Relaxed structures from a DFT study of Ni(CH2CHCH2)Cp adsorbed on Al-terminated Ni2Al3(10-11)

They can include metastable forms and reference structures, such as a clean host or a free molecule. Learned potentials proposed many of the starting structures, and made any amorphous part.

A slab (Al60C8H10Ni31), relaxed in rev-vdW-DF2 with the first 50 atoms held:
109
Lattice="11.7163 0 0 -5.5533 10.3166 0 0 0 27.5" pbc="T T F"
Al 5.361 1.13 6
Al 1.908 3.193 6
Al -1.546 5.256 6
Al 6.716 7.32 6
Al 3.262 9.383 6
Al 2.685 0.572 6.107
Al 8.154 1.882 6.054
Al -0.769 2.635 6.107
Al 4.7 3.946 6.054
Al 7.493 4.698 6.107
Al 1.246 6.009 6.054
Al 4.039 6.762 6.107
Al -2.208 8.072 6.054
Al 0.585 8.825 6.107
Al 6.055 10.136 6.054
Ni 9.837 0.777 7.418
Ni 6.383 2.841 7.418
Ni 2.929 4.904 7.418
Ni -0.524 6.967 7.418
Ni -3.978 9.031 7.418
Ni 7.162 0.221 7.528
Ni 3.708 2.284 7.528
Ni 0.254 4.348 7.528
Ni -3.2 6.411 7.528
Ni 5.063 8.474 7.528
Al 2.598 0.427 8.839
Al -0.856 2.49 8.839
Al 7.407 4.553 8.839
Al 3.953 6.617 8.839
Al 0.499 8.68 8.839
Al 5.391 1.179 8.892
Al 8.184 1.932 8.946
Al 1.937 3.243 8.892
Al 4.73 3.995 8.946
Al -1.517 5.306 8.892
Al 1.276 6.059 8.946
Al 6.746 7.369 8.892
Al -2.178 8.122 8.946
Al 3.292 9.433 8.892
Al 6.085 10.185 8.946
Ni 7.074 0.074 10.257
Ni 3.62 2.138 10.257
Ni 0.166 4.201 10.257
Ni -3.287 6.264 10.257
Ni 4.975 8.328 10.257
Ni 0.945 1.582 10.366
Ni 9.207 3.645 10.366
Ni 5.753 5.708 10.366
Ni 2.299 7.771 10.366
Ni -1.155 9.835 10.366
Al 8.098 1.811 11.636
Al 4.643 3.874 11.65
Al -2.24 7.989 11.642
Al 6.005 10.047 11.649
Al 2.613 0.445 11.704
Al -0.834 2.533 11.726
Al 1.977 3.288 11.727
Al 7.41 4.578 11.716
Al 1.188 5.905 11.706
Al 0.512 8.695 11.713
Al 3.308 9.488 11.741
Al 5.412 1.222 11.779
Al -1.499 5.355 11.767
Al 3.987 6.666 11.765
Al 6.789 7.41 11.756
Ni 9.889 0.864 13.244
Ni 0.827 1.395 13.192
Ni 9.092 3.459 13.196
Ni 2.947 4.995 13.235
Ni 5.636 5.527 13.23
Ni 2.21 7.595 13.18
Ni -1.267 9.65 13.209
Ni 6.421 2.939 13.288
Ni -0.439 7.037 13.296
Ni -3.907 9.119 13.256
Al 2.726 0.689 14.442
Al 7.979 1.578 14.399
Al 1.806 3.254 14.382
Al 4.487 3.69 14.432
Al 7.577 4.817 14.45
Al 6.659 7.339 14.438
Al -2.381 7.735 14.396
Al 0.654 8.912 14.446
Al 3.309 9.331 14.404
Al 5.914 9.885 14.444
Al 5.334 1.127 14.486
Al -0.77 2.641 14.508
Al -1.437 5.184 14.453
Al 1.217 5.943 14.739
Al 4.009 6.691 14.67
C 3.444 6.373 16.647
C 1.921 6.025 16.703
H 5.208 5.018 17.199
C 4.122 5.147 17.186
H 1.316 6.778 17.234
H 3.707 7.296 17.186
C 3.182 4.072 17.283
C 1.884 4.664 17.329
H 3.418 3.018 17.44
H 0.963 4.091 17.448
Ni 3.061 5.14 18.925
H 5.061 6.387 20.394
C 4.307 5.602 20.464
C 1.914 5.007 20.59
H 0.878 5.347 20.616
C 2.958 5.958 20.7
H 2.693 7.022 20.694
H 4.681 4.615 20.752
H 2.074 3.967 20.894

A slab (Al60C8H10Ni31, net moment 0.3 μB), relaxed in rev-vdW-DF2 with the first 50 atoms held:
109
Lattice="11.7163 0 0 -5.5533 10.3166 0 0 0 27.5" pbc="T T F"
Al 5.361 1.13 6
Al 1.908 3.193 6
Al -1.546 5.256 6
Al 6.716 7.32 6
Al 3.262 9.383 6
Al 2.685 0.572 6.107
Al 8.154 1.882 6.054
Al -0.769 2.635 6.107
Al 4.7 3.946 6.054
Al 7.493 4.698 6.107
Al 1.246 6.009 6.054
Al 4.039 6.762 6.107
Al -2.208 8.072 6.054
Al 0.585 8.825 6.107
Al 6.055 10.136 6.054
Ni 9.837 0.777 7.418
Ni 6.383 2.841 7.418
Ni 2.929 4.904 7.418
Ni -0.524 6.967 7.418
Ni -3.978 9.031 7.418
Ni 7.162 0.221 7.528
Ni 3.708 2.284 7.528
Ni 0.254 4.348 7.528
Ni -3.2 6.411 7.528
Ni 5.063 8.474 7.528
Al 2.598 0.427 8.839
Al -0.856 2.49 8.839
Al 7.407 4.553 8.839
Al 3.953 6.617 8.839
Al 0.499 8.68 8.839
Al 5.391 1.179 8.892
Al 8.184 1.932 8.946
Al 1.937 3.243 8.892
Al 4.73 3.995 8.946
Al -1.517 5.306 8.892
Al 1.276 6.059 8.946
Al 6.746 7.369 8.892
Al -2.178 8.122 8.946
Al 3.292 9.433 8.892
Al 6.085 10.185 8.946
Ni 7.074 0.074 10.257
Ni 3.62 2.138 10.257
Ni 0.166 4.201 10.257
Ni -3.287 6.264 10.257
Ni 4.975 8.328 10.257
Ni 0.945 1.582 10.366
Ni 9.207 3.645 10.366
Ni 5.753 5.708 10.366
Ni 2.299 7.771 10.366
Ni -1.155 9.835 10.366
Al 8.102 1.797 11.648
Al 4.644 3.872 11.634
Al 1.186 5.944 11.637
Al 6.024 10.049 11.642
Al 2.615 0.439 11.71
Al 5.406 1.235 11.746
Al -0.844 2.506 11.698
Al 7.429 4.594 11.725
Al 3.958 6.645 11.716
Al -2.26 7.97 11.697
Al 3.337 9.478 11.743
Al 1.956 3.286 11.773
Al -1.482 5.344 11.752
Al 6.768 7.419 11.751
Al 0.533 8.733 11.775
Ni 0.837 1.399 13.202
Ni 6.438 2.928 13.246
Ni 9.09 3.455 13.196
Ni 5.635 5.519 13.191
Ni 2.175 7.585 13.232
Ni -1.239 9.646 13.215
Ni 9.912 0.867 13.254
Ni 2.972 4.99 13.271
Ni -0.518 7.066 13.266
Ni -3.902 9.099 13.274
Al 2.749 0.652 14.443
Al 5.408 1.082 14.418
Al 8.009 1.616 14.437
Al -0.719 2.756 14.434
Al 4.533 3.644 14.4
Al -1.648 5.303 14.425
Al 1.023 5.699 14.378
Al 6.775 7.263 14.428
Al 3.232 9.389 14.415
Al 5.898 9.824 14.403
Al 1.903 3.171 14.482
Al 7.498 4.721 14.506
Al 4.098 6.853 14.458
Al -2.29 7.981 14.7
Al 0.575 8.754 14.698
C -2.193 8.308 16.743
C 0.403 8.435 16.719
H 0.549 7.341 16.797
H -2.344 7.191 17.028
H -3.087 8.896 17.006
C -0.921 8.861 17.253
H 1.228 8.927 17.257
H -0.966 9.923 17.536
Ni -1.609 7.62 18.569
H -0.144 5.335 19.514
H 8.873 5.227 19.677
C -0.798 6.141 19.833
C -2.224 6.087 19.922
C -0.396 7.457 20.213
H 0.625 7.83 20.248
C -2.698 7.342 20.419
H -3.738 7.604 20.597
C -1.577 8.197 20.585
H -1.597 9.223 20.943

A slab (Al60C8H10Ni31), relaxed in rev-vdW-DF2 with the first 50 atoms held:
109
Lattice="11.7163 0 0 -5.5533 10.3166 0 0 0 27.5" pbc="T T F"
Al 5.361 1.13 6
Al 1.908 3.193 6
Al -1.546 5.256 6
Al 6.716 7.32 6
Al 3.262 9.383 6
Al 2.685 0.572 6.107
Al 8.154 1.882 6.054
Al -0.769 2.635 6.107
Al 4.7 3.946 6.054
Al 7.493 4.698 6.107
Al 1.246 6.009 6.054
Al 4.039 6.762 6.107
Al -2.208 8.072 6.054
Al 0.585 8.825 6.107
Al 6.055 10.136 6.054
Ni 9.837 0.777 7.418
Ni 6.383 2.841 7.418
Ni 2.929 4.904 7.418
Ni -0.524 6.967 7.418
Ni -3.978 9.031 7.418
Ni 7.162 0.221 7.528
Ni 3.708 2.284 7.528
Ni 0.254 4.348 7.528
Ni -3.2 6.411 7.528
Ni 5.063 8.474 7.528
Al 2.598 0.427 8.839
Al -0.856 2.49 8.839
Al 7.407 4.553 8.839
Al 3.953 6.617 8.839
Al 0.499 8.68 8.839
Al 5.391 1.179 8.892
Al 8.184 1.932 8.946
Al 1.937 3.243 8.892
Al 4.73 3.995 8.946
Al -1.517 5.306 8.892
Al 1.276 6.059 8.946
Al 6.746 7.369 8.892
Al -2.178 8.122 8.946
Al 3.292 9.433 8.892
Al 6.085 10.185 8.946
Ni 7.074 0.074 10.257
Ni 3.62 2.138 10.257
Ni 0.166 4.201 10.257
Ni -3.287 6.264 10.257
Ni 4.975 8.328 10.257
Ni 0.945 1.582 10.366
Ni 9.207 3.645 10.366
Ni 5.753 5.708 10.366
Ni 2.299 7.771 10.366
Ni -1.155 9.835 10.366
Al 8.118 1.799 11.637
Al 4.646 3.86 11.649
Al 1.188 5.941 11.642
Al 5.432 1.22 11.741
Al -0.836 2.505 11.716
Al 7.434 4.593 11.726
Al 3.962 6.639 11.704
Al 6.767 7.426 11.727
Al -2.272 7.971 11.706
Al 0.506 8.699 11.713
Al 6.018 10.051 11.65
Al 2.626 0.48 11.765
Al 1.952 3.301 11.755
Al -1.482 5.345 11.767
Al 3.319 9.472 11.778
Ni 0.841 1.393 13.229
Ni 6.436 2.928 13.244
Ni 9.098 3.456 13.196
Ni 5.645 5.516 13.193
Ni 2.19 7.586 13.209
Ni -3.906 9.09 13.235
Ni -1.268 9.672 13.18
Ni 9.906 0.858 13.287
Ni 2.973 5.009 13.256
Ni -0.505 7.077 13.298
Al 5.296 1.146 14.403
Al 7.971 1.585 14.399
Al -0.704 2.765 14.45
Al 1.95 3.154 14.437
Al 4.546 3.702 14.444
Al 1.031 5.697 14.396
Al 4.123 6.854 14.443
Al 6.816 7.261 14.382
Al 0.63 8.926 14.447
Al 5.932 9.829 14.433
Al 7.499 4.702 14.508
Al -1.663 5.319 14.455
Al 3.273 9.358 14.486
Al 2.639 0.515 14.667
Al -2.254 8.017 14.741
C -2.92 10.191 16.645
C -2.521 8.681 16.704
H 3.333 0.537 17.178
H 0.619 0.812 17.201
H -1.575 8.495 17.239
C -4.318 10.227 17.189
C -3.712 8.018 17.329
C 6.88 8.896 17.285
H 7.923 6.936 17.449
H 5.837 8.617 17.444
Ni -3.831 9.282 18.926
H 1.922 1.317 20.388
C 1.571 0.287 20.462
H -2.64 7.439 20.615
C -3.416 8.205 20.591
C -3.047 9.568 20.696
H -1.98 9.819 20.684
H 0.523 0.169 20.757
H 7.304 7.872 20.901

A slab (Al60C8H10Ni31, net moment 0.5 μB), relaxed in rev-vdW-DF2 with the first 50 atoms held:
109
Lattice="11.7163 0 0 -5.5533 10.3166 0 0 0 27.5" pbc="T T F"
Al 5.361 1.13 6
Al 1.908 3.193 6
Al -1.546 5.256 6
Al 6.716 7.32 6
Al 3.262 9.383 6
Al 2.685 0.572 6.107
Al 8.154 1.882 6.054
Al -0.769 2.635 6.107
Al 4.7 3.946 6.054
Al 7.493 4.698 6.107
Al 1.246 6.009 6.054
Al 4.039 6.762 6.107
Al -2.208 8.072 6.054
Al 0.585 8.825 6.107
Al 6.055 10.136 6.054
Ni 9.837 0.777 7.418
Ni 6.383 2.841 7.418
Ni 2.929 4.904 7.418
Ni -0.524 6.967 7.418
Ni -3.978 9.031 7.418
Ni 7.162 0.221 7.528
Ni 3.708 2.284 7.528
Ni 0.254 4.348 7.528
Ni -3.2 6.411 7.528
Ni 5.063 8.474 7.528
Al 2.598 0.427 8.839
Al -0.856 2.49 8.839
Al 7.407 4.553 8.839
Al 3.953 6.617 8.839
Al 0.499 8.68 8.839
Al 5.391 1.179 8.892
Al 8.184 1.932 8.946
Al 1.937 3.243 8.892
Al 4.73 3.995 8.946
Al -1.517 5.306 8.892
Al 1.276 6.059 8.946
Al 6.746 7.369 8.892
Al -2.178 8.122 8.946
Al 3.292 9.433 8.892
Al 6.085 10.185 8.946
Ni 7.074 0.074 10.257
Ni 3.62 2.138 10.257
Ni 0.166 4.201 10.257
Ni -3.287 6.264 10.257
Ni 4.975 8.328 10.257
Ni 0.945 1.582 10.366
Ni 9.207 3.645 10.366
Ni 5.753 5.708 10.366
Ni 2.299 7.771 10.366
Ni -1.155 9.835 10.366
Al 8.103 1.797 11.648
Al 4.639 3.876 11.643
Al -2.24 7.99 11.638
Al 6.015 10.05 11.634
Al 2.619 0.446 11.715
Al 5.412 1.24 11.742
Al -0.83 2.53 11.726
Al 7.416 4.57 11.697
Al -1.498 5.36 11.747
Al 1.182 5.909 11.711
Al 3.952 6.634 11.709
Al 3.332 9.472 11.742
Al 1.972 3.285 11.751
Al 6.773 7.407 11.774
Al 0.521 8.721 11.755
Ni 9.886 0.865 13.244
Ni 0.834 1.387 13.188
Ni 9.098 3.448 13.2
Ni 5.649 5.527 13.199
Ni 2.169 7.607 13.224
Ni -1.262 9.642 13.226
Ni 6.427 2.95 13.257
Ni 2.949 5.007 13.281
Ni -0.432 7.023 13.28
Ni -3.921 9.108 13.271
Al 5.362 1.124 14.414
Al 7.981 1.618 14.437
Al 1.821 3.223 14.427
Al 4.499 3.672 14.406
Al 7.585 4.805 14.432
Al -1.439 5.18 14.412
Al 4.086 6.851 14.436
Al -2.372 7.723 14.375
Al 3.211 9.397 14.408
Al 5.874 9.849 14.401
Al 2.73 0.667 14.459
Al -0.754 2.637 14.509
Al 6.701 7.307 14.484
Al 0.537 8.819 14.646
Al 1.22 5.901 14.761
C 0.356 8.586 16.743
C 1.285 6.195 16.796
H -0.68 8.223 16.827
H 2.461 8.026 16.888
H 0.492 9.654 17.015
C 1.444 7.641 17.091
H 2.124 5.605 17.198
H 0.345 5.789 17.206
Ni 0.847 8.45 18.716
H 3.061 9.334 20.297
H 6.369 0.527 20.398
H 2.31 6.728 20.37
C 1.642 7.585 20.393
C 2.041 8.965 20.359
C 0.858 9.758 20.425
C 0.214 7.538 20.516
C -0.265 8.88 20.512
H -0.392 6.638 20.58
H -1.307 9.185 20.57

A slab (Al60C8H10Ni31), relaxed in rev-vdW-DF2 with the first 50 atoms held:
109
Lattice="11.7163 0 0 -5.5533 10.3166 0 0 0 27.5" pbc="T T F"
Al 5.361 1.13 6
Al 1.908 3.193 6
Al -1.546 5.256 6
Al 6.716 7.32 6
Al 3.262 9.383 6
Al 2.685 0.572 6.107
Al 8.154 1.882 6.054
Al -0.769 2.635 6.107
Al 4.7 3.946 6.054
Al 7.493 4.698 6.107
Al 1.246 6.009 6.054
Al 4.039 6.762 6.107
Al -2.208 8.072 6.054
Al 0.585 8.825 6.107
Al 6.055 10.136 6.054
Ni 9.837 0.777 7.418
Ni 6.383 2.841 7.418
Ni 2.929 4.904 7.418
Ni -0.524 6.967 7.418
Ni -3.978 9.031 7.418
Ni 7.162 0.221 7.528
Ni 3.708 2.284 7.528
Ni 0.254 4.348 7.528
Ni -3.2 6.411 7.528
Ni 5.063 8.474 7.528
Al 2.598 0.427 8.839
Al -0.856 2.49 8.839
Al 7.407 4.553 8.839
Al 3.953 6.617 8.839
Al 0.499 8.68 8.839
Al 5.391 1.179 8.892
Al 8.184 1.932 8.946
Al 1.937 3.243 8.892
Al 4.73 3.995 8.946
Al -1.517 5.306 8.892
Al 1.276 6.059 8.946
Al 6.746 7.369 8.892
Al -2.178 8.122 8.946
Al 3.292 9.433 8.892
Al 6.085 10.185 8.946
Ni 7.074 0.074 10.257
Ni 3.62 2.138 10.257
Ni 0.166 4.201 10.257
Ni -3.287 6.264 10.257
Ni 4.975 8.328 10.257
Ni 0.945 1.582 10.366
Ni 9.207 3.645 10.366
Ni 5.753 5.708 10.366
Ni 2.299 7.771 10.366
Ni -1.155 9.835 10.366
Al 8.118 1.799 11.637
Al 4.646 3.86 11.649
Al 1.188 5.941 11.642
Al 6.018 10.051 11.65
Al 5.432 1.22 11.742
Al -0.837 2.505 11.715
Al 7.434 4.593 11.727
Al 3.962 6.638 11.704
Al 6.766 7.426 11.727
Al -2.272 7.971 11.707
Al 0.505 8.699 11.713
Al 2.625 0.48 11.764
Al 1.952 3.301 11.755
Al -1.482 5.345 11.767
Al 3.319 9.472 11.779
Ni 0.84 1.394 13.228
Ni 6.435 2.927 13.244
Ni 9.097 3.457 13.196
Ni 5.645 5.516 13.193
Ni 2.19 7.586 13.209
Ni -3.906 9.089 13.234
Ni -1.268 9.673 13.181
Ni 9.906 0.858 13.288
Ni 2.973 5.01 13.256
Ni -0.506 7.077 13.298
Al 5.296 1.146 14.404
Al 7.97 1.585 14.399
Al -0.704 2.767 14.449
Al 1.948 3.155 14.437
Al 4.545 3.701 14.443
Al 1.03 5.697 14.396
Al 4.124 6.855 14.442
Al 6.82 7.259 14.382
Al 0.63 8.926 14.447
Al 5.932 9.828 14.433
Al 7.497 4.699 14.51
Al -1.665 5.322 14.454
Al 3.273 9.358 14.486
Al 2.638 0.517 14.664
Al -2.252 8.021 14.746
C -2.942 10.193 16.64
C -2.521 8.689 16.708
H 3.292 0.55 17.184
H 0.572 0.783 17.165
H -1.572 8.521 17.242
C -4.349 10.208 17.165
C -3.702 8.013 17.338
C 6.873 8.868 17.274
H 5.834 8.573 17.427
H 7.95 6.932 17.469
Ni -3.865 9.298 18.92
H 1.757 1.37 20.336
C 1.45 0.328 20.426
C -3.433 8.275 20.615
H 0.403 0.168 20.701
H -2.623 7.547 20.67
C -3.128 9.656 20.697
H -2.073 9.956 20.699
H 7.299 7.904 20.916
